Computed values

Ag3Pd5Sn4Zr4 in P-43m, cubic; MS2; calculated band gap 0.00 eV
HfLu2N2S2 in I4/mmm, tetragonal, using the Ce2HfN2S2 cell parameters; HSE06 hybrid DFT; calculated band gap 1.96 eV
AlLa2O6Sc in P-6m2, hexagonal; HSE06 hybrid DFT; calculated band gap 2.96 eV
Al5As5InSb in Pmm2, orthorhombic; Hartree-Fock; calculated band gap 6.23 eV
CdTe3Zn2 in P3m1, trigonal; HSE06 hybrid DFT; calculated band gap 1.66 eV
Au3C6KN6Rh in P312, trigonal; HSEsol; calculated band gap 0.00 eV
GaLa2Ru2Si in P4mm, tetragonal, using the La2Ru2SnSi cell parameters; HSE06 hybrid DFT; calculated band gap 0.00 eV
Ga7AlAs2Sb6 in Pm, +1.6% biaxial strain in the (001) plane; DFT-LDA; calculated band gap 0.00 eV
B2O6PtSr in R-3, rhombohedral; Hartree-Fock; calculated band gap 13.42 eV
ordered Sn0.25Ge0.75Se0.75Te0.25 in Amm2, orthorhombic, (100)-plane biaxial strain: +2%; r2SCAN0; calculated band gap 0.99 eV
B2CaLaNi6Pt2 in P6/mmm, hexagonal; TPSS; calculated band gap 0.00 eV
Cd2Hg2Se3S in Pm; r2SCAN+rVV10; calculated band gap 0.16 eV
Co2Sn5Y4 in C2/m, monoclinic; HSE06 hybrid DFT; calculated band gap 0.00 eV
Ag2Cu2Pd5Sn3 in Imm2, orthorhombic, +2.4% uniaxial deformation along [001]; HISS; calculated band gap 0.00 eV
Ga2IrTi6 in P-62m, hexagonal; DFT-LDA; calculated band gap 0.00 eV
BiCrTe2 in R-3m, rhombohedral; DFT (PBEsol); calculated band gap 0.00 eV
Cd2Zn3S4Te in R3m, on the lattice of Mg2Zn3S4Te; M08-SO; calculated band gap 2.18 eV
SnU in P63/mmc, hexagonal; HSE06 hybrid DFT; calculated band gap 0.00 eV
MnMoVW in P42/mmc, tetragonal, -0.5% uniaxial deformation along [001]; r2SCAN meta-GGA; calculated band gap 0.00 eV
Ge3Pt7Si in P-6m2, hexagonal, using the Ni7Ge3Si cell parameters; HSE06 hybrid DFT; calculated band gap 0.00 eV
HfO6ScTa in P-31c, trigonal, -2.25% biaxial strain parallel to (0001), zero out-of-plane strain; HSE06 hybrid DFT; calculated band gap 5.26 eV
InAl2NAsP in Pm; vdW-DF2; calculated band gap 0.00 eV
BaHfS4Sr in I4mm, tetragonal; GLLB-SC; calculated band gap 1.91 eV
SrSn2NiF8 in P2/m, on the lattice of SrCo2NiF8; HSE06 hybrid DFT; calculated band gap 2.64 eV
CuF6Rb in R-3, rhombohedral, using the RbAuF6 cell parameters; GW (G0W0@r2SCAN); calculated band gap 4.27 eV
Ba3SrCu4O8 in Cm; sX-LDA; calculated band gap 0.00 eV
Ag2SSnTe3Zn in Cm, monoclinic, (001)-plane biaxial strain: -2%; HSE06 hybrid DFT; calculated band gap 0.46 eV
AlBi2MnO6 in P4/mmm, tetragonal; HSEsol; calculated band gap 0.00 eV
Ti4MoGeSi2 in Cmcm; HISS; calculated band gap 0.00 eV
ordered WSe0.25Te1.75 in Pm, monoclinic, +2.4% uniaxial deformation along [100]; HSE06@PBE; calculated band gap 1.06 eV
LaLu5Ni2Ru4 in I4/mmm, tetragonal; HSEsol; calculated band gap 0.00 eV
AgAs2Rb5 in R-3m, rhombohedral; HSE06 hybrid DFT; calculated band gap 1.04 eV